Calculated properties

Q: What does B3LYP-D4/C-PCM with 12 explicit outer waters give for aqueous [Bi(H3SiO4)2(H2O)3]⁺ (roughly square pyramidal, singlet, ligand bound by 2 O, protonated at O ×6; ligand, in any protonation state: silicate) (remark: a structure keeps a stray imaginary mode)?
A: The mean Bi–O_ligand bond distance is 2.141 Å, the mean bond length ⟨Bi–O_w⟩ is 2.523 Å, the n_HB donated to outer-shell waters is 9 and the number of hydrogen bonds accepted from outer-sphere water molecules is 5.